Co1 O5 Sr1 Te1 (C2/c, no. 15) by r²SCAN+U → electron effective mass m* 0.50 m0